| Formula | Space group | System | Theory | Result | experiment |
|---|---|---|---|---|---|
| tetragonal Ga3ZnBa | I4mm, tetragonal | - | r2SCAN | enthalpy of formation -0.45 eV/atom | - |
| BaSrBiSbO6 | R3 | - | HSE06 | computed minimum direct band gap 3.98 eV | - |
| (-111)-oriented triclinic Ir17MgLa27 surface | P1, triclinic | - | r2SCAN | γ_surf 0.75 J m-2 | - |
| (001)-oriented orthorhombic Y5Si2As2 surface | Cmce, orthorhombic | - | r2SCAN | vacuum work function 2.65 eV | - |
| cinnabar (mercuric sulfide) | - | - | HSE06 | computed band gap 2.35 eV | band gap = 2.1 eV (cinnabar (alpha), direct) |
| Lu3Ga5O12 garnet | - | - | HSE06 | HSE06 Fermi surface complexity factor for electrons 1; me* (HSE06, lightest direction) 0.33 m0; HSE06 electron effective mass along the heaviest direction 0.33 m0; smallest HSE06 direct gap between the first and second conduction bands near the band edge 1.61 eV; assured electron Fermi-surface complexity factor Nv*K* at the HSE06 level 1; assured electron density-of-states effective mass (HSE06) 0.32 m0 | - |
| TlY3N2 | P63/mmc | (10-11) surface | r2SCAN | γ_surf 1.24 J m-2 | - |
| trigonal GaFeTeO6 | P-31c, trigonal | - | harmonic phonons (r2SCAN, with PBEsol+U's Born charges) | lowest Γ-point optical phonon frequency (r2SCAN, negative if imaginary) 116 cm^-1; max. phonon frequency at q = 0 (r2SCAN, without NAC) 728 cm^-1; lowest wavenumber of the cell-doubling phonons calculated with r2SCAN (negative if imaginary) 74 cm^-1; wavenumber of the largest imaginary mode at the r²SCAN level (written as negative, 0 if absent) 0 cm^-1; maximum phonon frequency (r2SCAN) 730 cm^-1; mean phonon wavenumber at the r²SCAN level 395 cm^-1 | - |